1. ArHgXe34 (10-11) surface (P-6m2): r2SCAN+rVV10 surface energy 0.07 J m-2
2. V7Ti16PdO40 (P-1): r2SCAN+U bulk elastic modulus 187 GPa
3. YCaSi2Te6 (R3): r2SCAN+rVV10 bulk elastic modulus 26 GPa
4. BaDyCuSe3 (Cmcm): r2SCAN+rVV10 (remark: 4f moments left out) net magnetic moment μ 0.00 μB per atom
5. Ti4P3 (I-43d): r2SCAN bulk elastic modulus 158 GPa
6. Cu2SiS3 (Imm2): the study of doping limits (r2SCAN, against HSE06's band edges) p-type dopability limit above the valence band edge -0.62 eV, CBM energy minus n-type Fermi-level pinning energy 0.19 eV
7. Ta16Al7BeO48 (Amm2): r2SCAN net magnetic moment μ 0.01 μB per atom
8. Rh3SbTe2 (Cmcm): r2SCAN+rVV10 computed energy gap 0.00 eV
9. Sr3Al2N4 (Pnna): r2SCAN atomic volume 15.7 Å³ per atom
10. Pt2CsGe2 (Fmmm): r2SCAN elastic shear modulus 18 GPa, tensile modulus 46 GPa
11. TiRh3Ga2 (Cmme): r2SCAN density ρ 9.89 g/cm3, energy above the convex hull of competing phases 7 meV/atom, E_coh per atom 5.32 eV atom⁻¹, electronic density of states at the Fermi level N(EF) 0.29 per eV per atom
12. ZrTa2C2 (R-3m): r2SCAN computed energy gap 0.00 eV
13. Lu3BiO6 (Ia-3): r2SCAN bulk elastic modulus 155 GPa
14. NiSiF6 (R-3): r2SCAN+U+rVV10 (remark: the magnetic order is undecided) net magnetic moment μ 0.25 μB per atom
15. LaPt4Hg (Cmmm), (010) surface: r2SCAN surface energy 1.06 J m-2
16. Mg2NiO4 (P4122): HSE06 computed energy gap 3.17 eV